formula & symmetry & system & method & remark & result \\
\hline
ZrB₁₂ & Fm3̄m & structure optimized with r2SCAN & LAK & - & ρ₀λ figure of merit in the constant-mean-free-path approximation 13.2 ×10⁻¹⁶ Ω m² \\
CaCu & P21/m & r2SCAN structure, axes b < a < c & GGA-PBEsol & - & ρ·λ (constant-MFP model, with ρ taken as 3/Tr σ) 18.5 ×10⁻¹⁶ Ω m² \\
Zr5ZnSn3 & P63/mcm & r2SCAN structure & HSE & - & ρλ along the a axis at constant λ 41.5 ×10⁻¹⁶ Ω m²; (ρ₀λ)_c, constant mean free path 11.5 ×10⁻¹⁶ Ω m²; ρ·λ (constant-MFP model, with ρ taken as 3/Tr σ) 22.2 ×10⁻¹⁶ Ω m² \\
La₄Rh₃ & I4̄3d & structure optimized with r2SCAN & r²SCAN & - & ρ₀λ figure of merit in the constant-mean-free-path approximation 25.2 ×10⁻¹⁶ Ω m² \\
WAlB MAB phase & - & - & TASK & not checked against measurements & ρλ along the a axis at constant λ 14.3 ×10⁻¹⁶ Ω m²; ρ₀λ product along b (constant mean free path approximation) 57.4 ×10⁻¹⁶ Ω m²; (ρ₀λ)_c, constant mean free path 25.5 ×10⁻¹⁶ Ω m²; directionally averaged resistivity–mean free path product, constant-λ approximation 23.7 ×10⁻¹⁶ Ω m² \\
NiRhP & P6̄2m & structure optimized with r2SCAN & r2SCAN with spin–orbit coupling & - & ρλ along the a axis at constant λ 18.5 ×10⁻¹⁶ Ω m²; (ρ₀λ)_c, constant mean free path 18.5 ×10⁻¹⁶ Ω m²; ρ·λ (constant-MFP model, with ρ taken as 3/Tr σ) 18.5 ×10⁻¹⁶ Ω m² \\
Ta3Ga2 & P4/mbm & r2SCAN structure & LAK & - & ρλ along the a axis at constant λ 27.5 ×10⁻¹⁶ Ω m²; (ρ₀λ)_c, constant mean free path 11.7 ×10⁻¹⁶ Ω m²; ρ·λ (constant-MFP model, with ρ taken as 3/Tr σ) 18.9 ×10⁻¹⁶ Ω m² \\
Ba2Mg3Si4 & C2/m & r2SCAN structure, axes b < a < c & HSE & - & ρ·λ (constant-MFP model, with ρ taken as 3/Tr σ) 105 ×10⁻¹⁶ Ω m² \\
Sc₃Cu₄Si₄ & Immm & r²SCAN geometry, a < b < c setting & r²SCAN & - & ρλ along the a axis at constant λ 21.6 ×10⁻¹⁶ Ω m²; ρ₀λ product along b (constant mean free path approximation) 25.4 ×10⁻¹⁶ Ω m²; (ρ₀λ)_c, constant mean free path 49.4 ×10⁻¹⁶ Ω m²; ρ·λ (constant-MFP model, with ρ taken as 3/Tr σ) 28.3 ×10⁻¹⁶ Ω m² \\
CaIn₂ & P6₃/mmc & structure optimized with r2SCAN & r2SCAN with spin–orbit coupling & - & ρλ along the a axis at constant λ 61.9 ×10⁻¹⁶ Ω m²; (ρ₀λ)_c, constant mean free path 137 ×10⁻¹⁶ Ω m²; ρ·λ (constant-MFP model, with ρ taken as 3/Tr σ) 75.7 ×10⁻¹⁶ Ω m² \\
Hf4CuSi4 & C2/m & r2SCAN structure, axes b < c < a & GGA-PBEsol & - & ρ·λ (constant-MFP model, with ρ taken as 3/Tr σ) 21.2 ×10⁻¹⁶ Ω m² \\
SrNi2P2 & I4/mmm & r2SCAN structure & HSE & - & ρλ along the a axis at constant λ 8.61 ×10⁻¹⁶ Ω m²; (ρ₀λ)_c, constant mean free path 25.9 ×10⁻¹⁶ Ω m²; ρ·λ (constant-MFP model, with ρ taken as 3/Tr σ) 11.1 ×10⁻¹⁶ Ω m² \\
LaRhSn & P6̄2m & structure optimized with r2SCAN & r2SCAN with spin–orbit coupling & - & ρλ along the a axis at constant λ 23.7 ×10⁻¹⁶ Ω m²; (ρ₀λ)_c, constant mean free path 17.4 ×10⁻¹⁶ Ω m²; ρ·λ (constant-MFP model, with ρ taken as 3/Tr σ) 21.1 ×10⁻¹⁶ Ω m² \\
LuTe₃ & Cmcm & crystal structure from r2SCAN, cell edges a, c, b in order of increasing length & HSE & without dispersion, so weakly bound layers or chains may lie too far apart & ρλ along the a axis at constant λ 13.7 ×10⁻¹⁶ Ω m²; ρ₀λ product along b (constant mean free path approximation) 3570 ×10⁻¹⁶ Ω m²; (ρ₀λ)_c, constant mean free path 13.7 ×10⁻¹⁶ Ω m²; ρ·λ (constant-MFP model, with ρ taken as 3/Tr σ) 20.5 ×10⁻¹⁶ Ω m² \\
LaCoGe₃ & I4mm & structure optimized with r2SCAN & r2SCAN with spin–orbit coupling & - & ρλ along the a axis at constant λ 23.1 ×10⁻¹⁶ Ω m²; (ρ₀λ)_c, constant mean free path 17.7 ×10⁻¹⁶ Ω m²; ρ·λ (constant-MFP model, with ρ taken as 3/Tr σ) 21.0 ×10⁻¹⁶ Ω m² \\
C54 TiGe2 & Fddd & r2SCAN structure, axes a < b < c & LAK & - & ρλ along the a axis at constant λ 12.6 ×10⁻¹⁶ Ω m²; ρ₀λ product along b (constant mean free path approximation) 14.6 ×10⁻¹⁶ Ω m²; (ρ₀λ)_c, constant mean free path 15.4 ×10⁻¹⁶ Ω m²; ρ·λ (constant-MFP model, with ρ taken as 3/Tr σ) 14.1 ×10⁻¹⁶ Ω m² \\
L12 YIn₃ & - & structure optimized with r2SCAN & r²SCAN & - & ρ₀λ figure of merit in the constant-mean-free-path approximation 11.3 ×10⁻¹⁶ Ω m² \\
NiSi & Pmmn & r²SCAN geometry, a < b < c setting & GGA-PBEsol & - & ρλ along the a axis at constant λ 14.0 ×10⁻¹⁶ Ω m²; ρ₀λ product along b (constant mean free path approximation) 15.5 ×10⁻¹⁶ Ω m²; (ρ₀λ)_c, constant mean free path 10.7 ×10⁻¹⁶ Ω m²; ρ·λ (constant-MFP model, with ρ taken as 3/Tr σ) 13.0 ×10⁻¹⁶ Ω m² \\
SrSn₃ & R3̄m & structure optimized with r2SCAN & LAK & - & ρλ along the a axis at constant λ 28.2 ×10⁻¹⁶ Ω m²; (ρ₀λ)_c, constant mean free path 27.4 ×10⁻¹⁶ Ω m²; ρ·λ (constant-MFP model, with ρ taken as 3/Tr σ) 28.0 ×10⁻¹⁶ Ω m² \\
PtHg & P4/mmm & r2SCAN structure & HSE & - & ρλ along the a axis at constant λ 15.5 ×10⁻¹⁶ Ω m²; (ρ₀λ)_c, constant mean free path 8.62 ×10⁻¹⁶ Ω m²; ρ·λ (constant-MFP model, with ρ taken as 3/Tr σ) 12.2 ×10⁻¹⁶ Ω m² \\
Os & P6₃/mmc & structure optimized with r2SCAN & GGA-PBEsol & - & ρλ along the a axis at constant λ 6.46 ×10⁻¹⁶ Ω m²; (ρ₀λ)_c, constant mean free path 4.35 ×10⁻¹⁶ Ω m²; ρ·λ (constant-MFP model, with ρ taken as 3/Tr σ) 5.56 ×10⁻¹⁶ Ω m² \\
V2GaC & P63/mmc & r2SCAN structure & HSE & - & ρλ along the a axis at constant λ 9.98 ×10⁻¹⁶ Ω m²; (ρ₀λ)_c, constant mean free path 20.8 ×10⁻¹⁶ Ω m²; ρ·λ (constant-MFP model, with ρ taken as 3/Tr σ) 12.1 ×10⁻¹⁶ Ω m² \\
YPdIn & P6̄2m & structure optimized with r2SCAN & r2SCAN with spin–orbit coupling & - & ρλ along the a axis at constant λ 25.0 ×10⁻¹⁶ Ω m²; (ρ₀λ)_c, constant mean free path 10.1 ×10⁻¹⁶ Ω m²; ρ·λ (constant-MFP model, with ρ taken as 3/Tr σ) 16.8 ×10⁻¹⁶ Ω m² \\
C36 TiCr2 & P63/mmc & r2SCAN structure & HSE & - & ρλ along the a axis at constant λ 15.3 ×10⁻¹⁶ Ω m²; (ρ₀λ)_c, constant mean free path 18.3 ×10⁻¹⁶ Ω m²; ρ·λ (constant-MFP model, with ρ taken as 3/Tr σ) 16.2 ×10⁻¹⁶ Ω m² \\
SrGa₂ & P6/mmm & structure optimized with r2SCAN & r²SCAN & - & ρλ along the a axis at constant λ 17.3 ×10⁻¹⁶ Ω m²; (ρ₀λ)_c, constant mean free path 39.4 ×10⁻¹⁶ Ω m²; ρ·λ (constant-MFP model, with ρ taken as 3/Tr σ) 21.3 ×10⁻¹⁶ Ω m² \\
Pt5CdAs & P4/mmm & r2SCAN structure & r2SCAN with spin–orbit coupling & - & ρλ along the a axis at constant λ 16.7 ×10⁻¹⁶ Ω m²; (ρ₀λ)_c, constant mean free path 17.2 ×10⁻¹⁶ Ω m²; ρ·λ (constant-MFP model, with ρ taken as 3/Tr σ) 16.9 ×10⁻¹⁶ Ω m² \\
La₂Rh₂In & P4/mbm & structure optimized with r2SCAN & r²SCAN & - & ρλ along the a axis at constant λ 31.1 ×10⁻¹⁶ Ω m²; (ρ₀λ)_c, constant mean free path 16.5 ×10⁻¹⁶ Ω m²; ρ·λ (constant-MFP model, with ρ taken as 3/Tr σ) 24.0 ×10⁻¹⁶ Ω m² \\
LuAgPb & P6̄2m & structure optimized with r2SCAN & LAK & - & ρλ along the a axis at constant λ 125 ×10⁻¹⁶ Ω m²; (ρ₀λ)_c, constant mean free path 54.9 ×10⁻¹⁶ Ω m²; ρ·λ (constant-MFP model, with ρ taken as 3/Tr σ) 87.5 ×10⁻¹⁶ Ω m² \\
Ni₁₂P₅ & I4/m & structure optimized with r2SCAN & LAK & - & ρλ along the a axis at constant λ 18.7 ×10⁻¹⁶ Ω m²; (ρ₀λ)_c, constant mean free path 11.3 ×10⁻¹⁶ Ω m²; ρ·λ (constant-MFP model, with ρ taken as 3/Tr σ) 15.4 ×10⁻¹⁶ Ω m² \\
LaZnGa & P6₃/mmc & structure optimized with r2SCAN & HSE & - & ρλ along the a axis at constant λ 28.0 ×10⁻¹⁶ Ω m²; (ρ₀λ)_c, constant mean free path 45.2 ×10⁻¹⁶ Ω m²; ρ·λ (constant-MFP model, with ρ taken as 3/Tr σ) 32.1 ×10⁻¹⁶ Ω m² \\
Y₂CuGe₆ & Amm2 & at the r2SCAN equilibrium geometry, lattice constants ordered b < a < c & GGA-PBEsol & - & ρλ along the a axis at constant λ 21.2 ×10⁻¹⁶ Ω m²; ρ₀λ product along b (constant mean free path approximation) 20.3 ×10⁻¹⁶ Ω m²; (ρ₀λ)_c, constant mean free path 36.4 ×10⁻¹⁶ Ω m²; ρ·λ (constant-MFP model, with ρ taken as 3/Tr σ) 24.2 ×10⁻¹⁶ Ω m² \\
C11b WSi₂ & - & - & r2SCAN with spin–orbit coupling & not checked against measurements & ρλ along the a axis at constant λ 57.6 ×10⁻¹⁶ Ω m²; (ρ₀λ)_c, constant mean free path 45.6 ×10⁻¹⁶ Ω m²; directionally averaged resistivity–mean free path product, constant-λ approximation 52.9 ×10⁻¹⁶ Ω m² \\